Simulation summary

With rev-vdW-DF2, we obtain for HgB₂C₈N₈ [P3̄m1, No. 164] a calculated bandgap of 4.41 eV. Calculations on YIn₂Ga₂N₅ [Immm, No. 71] (fixed ScIn₂Ga₂N₅ cell) with GGA-PBEsol yield a calculated bandgap of 1.04 eV.